First-principles data

We ran r2SCAN meta-GGA on the (111) surface plane of Zr6Pd16Ga7 (Fm-3m) and found that its surface energy is 1.6 J/m².
We ran r2SCAN meta-GGA on the (011) surface of Sr12GdBi10Cu12ScS36 (Pm) and found that its surface energy is 0.4 J/m².
We ran r2SCAN meta-GGA on the (100) surface plane of Ba2CuInS4 (I-4) and found that its surface energy is 0.4 J/m².
We ran r2SCAN+rVV10 on the (02-21) surface plane of ordered CsNdSe1.5S0.5 (R-3m) and found that its surface energy is 0.6 J/m².
We ran r2SCAN+U+rVV10 on the (100) surface plane of TiVO4(OH) (P-1) and found that its surface energy is 0.8 J/m².
We ran r2SCAN meta-GGA on the (10-11) surface plane of Hf2SbN (P6_3/mmc) and found that its surface energy is 1.2 J/m².
When the (221) surface plane of Cr3B2 (P4/mbm) is calculated with r2SCAN meta-GGA, the surface energy is 3.3 J/m².
When the (130) surface plane of W3FeB3 (Cmcm) is calculated with r2SCAN meta-GGA, the surface energy is 3.0 J/m².
We ran r2SCAN+rVV10 on the (11-1) surface plane of Ba2PdH4 (P2_1/m) and found that its surface energy is 0.6 J/m².
When the (311) surface plane of Ca6MnO8 (Fm-3m) is calculated with r2SCAN meta-GGA, the surface energy is 1.4 J/m².
We ran r2SCAN+rVV10 on the (101) surface of Pb9TiO11 (P4) and found that its surface energy is 0.5 J/m².
When the (11-20) surface of Ca4Al6O12(O2) (R3m) is calculated with r2SCAN meta-GGA, the surface energy is 1.3 J/m².
When the (101) surface plane of Mg2CdAs2 (Ibca) is calculated with r2SCAN meta-GGA, the surface energy is 0.7 J/m².
When the (001) surface of MgSc2SnN4 (I4/mmm) is calculated with r2SCAN meta-GGA (remark: may be polar), the surface energy is 1.2 J/m².
When the (110) surface of LaNiIr (Imma) (no spin) is calculated with r2SCAN meta-GGA, the surface energy is 1.3 J/m².
We ran r2SCAN meta-GGA on the (101) surface plane of CaNiGe3 (I4mm) (no spin) and found that its surface energy is 0.9 J/m².